First-principles data

Calculations on Pb₃CdTe₄ (No. 123) with PBEsol yield a ΔEf of -0.32 eV/atom. With optB86b-vdW, we obtain for MgZn5S4Se2 (P3m1) (remark: doubtful: it includes the strain energy of another functional's geometry) a ΔEf of -0.91 eV/atom.